First-principles data

LuPO4 in I41/a
functional: DFT-r2SCAN
Lu 5d electron count per atom (filled states): 1.1
barycentre of the filled part of the Lu 5d band referenced to the valence band edge E_v: -3.79 eV
Lu 4f electron count per atom (filled states): 14
barycentre of the filled part of the Lu 4f band referenced to the valence band edge E_v: -2.03 eV
P 3p electron count per atom (filled states): 1.0
barycentre of the filled part of the P 3p band referenced to the valence band edge E_v: -5.40 eV

Ho₂UO₆ in Immm
functional: DFT-r2SCAN
Ho 5d electron count per atom (filled states): 1.1
barycentre of the filled part of the Ho 5d band referenced to the valence band edge E_v: -2.92 eV
U 6d electron count per atom (filled states): 1.5
barycentre of the filled part of the U 6d band referenced to the valence band edge E_v: -3.78 eV
U 5f electron count per atom (filled states): 2.4
barycentre of the filled part of the U 5f band referenced to the valence band edge E_v: -1.95 eV

C₁₂H₂₀MnN₆O₈S₂ in C2/m
functional: r2SCAN+rVV10
Mn 3d electron count per atom (filled states): 5.2
barycentre of the filled part of the Mn 3d band referenced to the valence band edge E_v: -1.67 eV
C 2p electron count per atom (filled states): 2.5
barycentre of the filled part of the C 2p band referenced to the valence band edge E_v: -6.36 eV
O 2p electron count per atom (filled states): 4.8
barycentre of the filled part of the O 2p band referenced to the valence band edge E_v: -5.17 eV

C₁₁H₁₉NO₈ in P2₁
functional: r2SCAN+rVV10
N 2p electron count per atom (filled states): 2.5
barycentre of the filled part of the N 2p band referenced to the valence band edge E_v: -6.88 eV